DFT results

| compound | case | method | remark | d_Cu–O of the adsorbed species [Å] |
|---|---|---|---|---|
| Cu(acac)2 adsorbed on Al-terminated θ-CuAl2(001) | acac: acetylacetonate | rev-vdW-DF2 | a bond is so stretched that an adsorbate may be little more than its pieces | 1.97 |